formula & system & theory & remark & result \\
\hline
amorphous indium gallium oxide (In:Ga = 2:1 in atomic ratio) with interstitial oxygen & site that forms a peroxide in charge state 0, with O–In bond lengths of 2.14 and 2.15 Å for one O and 2.27, 2.28 and 2.63 Å for the other & HISS & a learned potential made the glass; not checked against measurements, and a related check on crystals missed; a single hole may be bound too weakly; one site in one model; a lower form of another sort isn't counted & E_CBM - E(−/2−) 1.80 eV; E(−/2−) - E_VBM 1.46 eV \\
N on O's site in amorphous In-Ga-Zn oxide (In:Ga:Zn = 10:1:1) & at an O site originally bonded to Ga at 1.87 Å, In at 2.19 Å, In at 2.31 Å & HISS & a learned potential made the glass; not checked against measurements, and a related check on crystals missed; a single hole may be bound too weakly; one site in one model & E_CBM - E(+/0) 1.20 eV; E_CBM - E(0/−) 0.27 eV; E(+/0) - E_VBM 1.78 eV; E(0/−) - E_VBM 2.71 eV \\
substitutional F at the O site in a-InGaZnO with In:Ga:Zn = 2:2:1 & in place of an O atom that had two Ga neighbors at 1.83 and 1.87 Å and one In neighbor at 2.19 Å & r²SCAN & a learned potential made the glass; not checked against measurements; one site in one model; in a larger cell the conduction band may take its electrons & E_CBM - E(+/−) -0.74 eV \\
N on O's site in amorphous In-Zn oxide (In:Zn = 1:1) & at an O site originally bonded to In at 2.10 Å, In at 2.14 Å, In at 2.17 Å, In at 2.18 Å & HSE06 (relaxed in HSE06) & a learned potential made the glass; not checked against measurements, and a related check on crystals missed; one site in one model & E_CBM - E(+/0) 0.03 eV; E_CBM - E(0/−) 0.97 eV; E(+/−) - E_VBM 1.54 eV; E(+/0) - E_VBM 2.02 eV; E(0/−) - E_VBM 1.07 eV \\